Formula & Space group & System & Method & Remark & Result \\
\hline
orthorhombic YLaO3 & - & - & DD-RSH-CAM & - & calculated maximum gap around the Fermi energy 7.703 eV; calculated E_gap (HOMO-LUMO) 7.703 eV \\
Cu2SnSSe2 & Cmc21 & - & PET-OMat-S (machine-learned potential) & - & E_form -0.3 eV/atom \\
Ti2Ru3Al & P4/mmm & (110) surface, 8.6 Å film & N12 & - & density of states N(E) averaged over approximately EF ± 0.2 eV 0.731 states/eV per atom \\
monoclinic Cr2MnAg2S6 & C2/m & (110) surface plane, 10.1 Å thick & DFT (PBEsol) & - & ionization potential 5.1 eV \\
BaSrPdAl & R3m & neutral Al-on-Pd antisite, 28-atom cell & hybrid DFT (HSE06) & - & density of states N(E) averaged over approximately EF ± 0.4 eV 0.739 states/eV per atom \\
CsNaPtAs2 & Cmcm & - & AM05 & - & hole conductivity effective mass (directional harmonic mean) 0.686 m0 \\
tetragonal Al3Co2Nb & P4/mmm & (110) surface plane, 8.0 Å thick & DFT (LDA) & doubtful: it includes the strain energy of another functional's geometry & surface formation energy 2.4 J/m² \\
tetragonal InPtRh2 & I4/mmm & (100) surface plane, 4.0 Å thick & DFT (r2SCAN) & - & surface formation energy 1.7 J/m² \\
monoclinic CrCuBaTe3 & P21/m & - & DFT (PBEsol) & doubtful: the moment doesn't fit the electron count, so bands are partly filled on this k-mesh & maximum site-projected spin moment 3.052 μB \\
monoclinic Cs2CO3 & P21/c & point defect P_O (site 1 of 3), 1-in-12 replacement & hybrid DFT (HSE06) & doubtful & calculated maximum gap around the Fermi energy 2.028 eV \\
monoclinic Pd2Co & C2/m & (001) surface plane, 17.8 Å thick & DFT (r2SCAN) & - & density of states N(E) averaged over approximately EF ± 0.2 eV 0.754 states/eV per atom; electron spin polarization in an energy window around EF -67.14 %; maximum site-projected spin moment 2.273 μB \\
monoclinic Sn3HfS4Se4 & Cm & 2D sheet, 2 layers thick & TM & - & EA 5.7 eV \\